Simulation summary

Task: estimate the r2SCAN with spin–orbit coupling result for YRu₂Si₂ (space group I4/mmm) (remark: not checked against measurements).
Answer: ρλ along the a axis at constant λ 16.2 ×10⁻¹⁶ Ω m², ρλ along the c axis at constant λ 10.0 ×10⁻¹⁶ Ω m² and ρλ averaged over directions at constant λ 13.4 ×10⁻¹⁶ Ω m²

Q: What does r2SCAN with spin–orbit coupling give for D022 TaPd₃ (remark: not checked against measurements)?
A: The ρλ along the a axis at constant λ is 14.0 ×10⁻¹⁶ Ω m², the ρλ along the c axis at constant λ is 18.8 ×10⁻¹⁶ Ω m² and the ρλ averaged over directions at constant λ is 15.3 ×10⁻¹⁶ Ω m².

Q: What does r2SCAN with spin–orbit coupling give for La₂InSi₂ (space group Pbam) (r2SCAN structure, axes c < a < b)?
A: The ρλ along the a axis at constant λ is 67.4 ×10⁻¹⁶ Ω m², the ρλ along the b axis at constant λ is 48.9 ×10⁻¹⁶ Ω m², the ρλ along the c axis at constant λ is 18.1 ×10⁻¹⁶ Ω m² and the ratio λ/⟨σ⟩ of mean free path to direction-averaged conductivity (constant λ) is 33.1 ×10⁻¹⁶ Ω m².

Q: What does HSE06 give for La4B4Cl5 (space group C2/m) (r2SCAN structure, axes b < c < a)?
A: The ratio λ/⟨σ⟩ of mean free path to direction-averaged conductivity (constant λ) is 93.5 ×10⁻¹⁶ Ω m².

Task: estimate the r2SCAN with spin–orbit coupling result for ZrPdSb (space group Pnma) (r2SCAN structure, axes b < a < c).
Answer: ρλ along the a axis at constant λ 21.5 ×10⁻¹⁶ Ω m², ρλ along the b axis at constant λ 39.0 ×10⁻¹⁶ Ω m², ρλ along the c axis at constant λ 29.1 ×10⁻¹⁶ Ω m² and ratio λ/⟨σ⟩ of mean free path to direction-averaged conductivity (constant λ) 28.1 ×10⁻¹⁶ Ω m²

Task: estimate the LAK result for Pt3Ge (space group I4/mcm) (r2SCAN structure) (remark: the lattice has imaginary phonons at 295 K in one or more functionals).
Answer: ρλ along the a axis at constant λ 58.2 ×10⁻¹⁶ Ω m², ρλ along the c axis at constant λ 59.9 ×10⁻¹⁶ Ω m² and ratio λ/⟨σ⟩ of mean free path to direction-averaged conductivity (constant λ) 58.8 ×10⁻¹⁶ Ω m²

Task: estimate the LAK result for LaPdCd₂ (space group Cmcm) (r2SCAN structure, axes a < c < b).
Answer: ρλ along the a axis at constant λ 14.2 ×10⁻¹⁶ Ω m², ρλ along the b axis at constant λ 42.6 ×10⁻¹⁶ Ω m², ρλ along the c axis at constant λ 26.0 ×10⁻¹⁶ Ω m² and ratio λ/⟨σ⟩ of mean free path to direction-averaged conductivity (constant λ) 22.7 ×10⁻¹⁶ Ω m²

Q: What does LAK give for antiperovskite Y₃AlC (r2SCAN structure) (remark: its Fermi surface is small, so slight doping could change this greatly)?
A: The product of bulk resistivity and electron mean free path, ρ₀λ, for constant mean free path is 201 ×10⁻¹⁶ Ω m².